[r2SCAN] C10H2F3 (No. 38), (100) facet: surface formation energy = 0.12 J m-2
[r2SCAN] Ta3Ru (No. 123), (001) facet: surface formation energy = 2.81 J m-2
[r²SCAN+rVV10] ScPtAl (No. 63), (010) facet: surface formation energy = 1.86 J m-2
[r²SCAN+rVV10] CsGe2Cl5 (No. 31), (101) facet: surface formation energy = 0.16 J m-2